Compound	Space group	Theory	Result
Ba2InSr	No. 99	HSE06	C13 10.17 GPa; C33 17.44 GPa; C44 8.73 GPa; polycrystalline Poisson's ratio ν (Hill average) 0.265; longitudinal wave speed cL in a polycrystal 2.416 km s⁻¹; speed of sound (shear waves, polycrystal) 1.365 km s⁻¹
AsBaPd	No. 187	PBEsol	C13 37.44 GPa; C33 90.66 GPa; C44 25.17 GPa; polycrystalline Poisson's ratio ν (Hill average) 0.328; longitudinal wave speed cL in a polycrystal 3.845 km s⁻¹; speed of sound (shear waves, polycrystal) 1.944 km s⁻¹
Fe2NNiZn	No. 123	PBEsol	C13 121.5 GPa; C33 363.2 GPa; C44 84.06 GPa; max. atomic spin moment ms 1.698 μ_B; polycrystalline Poisson's ratio ν (Hill average) 0.288; longitudinal wave speed cL in a polycrystal 6.379 km s⁻¹
ordered ZnS0.25Se0.5Te0.25	No. 121	LDA	C13 57.20 GPa; C33 95.95 GPa; C44 43.25 GPa; polycrystalline Poisson's ratio ν (Hill average) 0.305; longitudinal wave speed cL in a polycrystal 4.551 km s⁻¹; speed of sound (shear waves, polycrystal) 2.409 km s⁻¹
AuCa2Mg	No. 123	BLYP	C13 30.19 GPa; C33 51.56 GPa; C44 28.16 GPa; polycrystalline Poisson's ratio ν (Hill average) 0.285; longitudinal wave speed cL in a polycrystal 3.619 km s⁻¹; speed of sound (shear waves, polycrystal) 1.985 km s⁻¹
InGa2AsP2	I-4m2	PBEsol	C13 53.87 GPa; C33 112.7 GPa; C44 53.47 GPa; polycrystalline Poisson's ratio ν (Hill average) 0.260; hardness (Vickers, empirical estimate) 6.269 GPa; longitudinal wave speed cL in a polycrystal 5.175 km s⁻¹
Mg4P3Rb	No. 123	PBEsol	C13 9.10 GPa; C33 44.10 GPa; C44 5.35 GPa; polycrystalline Poisson's ratio ν (Hill average) 0.272
Sc2SeP	R-3m	HSE06	C13 58.40 GPa; C33 166.1 GPa; C44 76.63 GPa; polycrystalline Poisson's ratio ν (Hill average) 0.217; longitudinal wave speed cL in a polycrystal 6.563 km s⁻¹; speed of sound (shear waves, polycrystal) 3.943 km s⁻¹
Cr2In	No. 139	HSE06	C13 118.7 GPa; C33 245.3 GPa; C44 117.5 GPa; polycrystalline Poisson's ratio ν (Hill average) 0.240; longitudinal wave speed cL in a polycrystal 6.199 km s⁻¹; speed of sound (shear waves, polycrystal) 3.623 km s⁻¹
CdZn4SeTe4	R3m	PBEsol	C13 30.76 GPa; C33 93.41 GPa; C44 18.70 GPa; polycrystalline Poisson's ratio ν (Hill average) 0.310; longitudinal wave speed cL in a polycrystal 3.698 km s⁻¹; speed of sound (shear waves, polycrystal) 1.940 km s⁻¹
AlSiTe	R-3m	rev-vdW-DF2	C13 10.05 GPa; C33 39.79 GPa; C44 12.04 GPa; polycrystalline Poisson's ratio ν (Hill average) 0.227
SrMgAuAg	R3m	PBEsol	C13 23.87 GPa; C33 51.72 GPa; C44 18.13 GPa; unscreened plasma energy averaged over polarisation directions 5.616 eV; in-plane Drude plasma frequency 6.240 eV; c-axis Drude plasma frequency 4.091 eV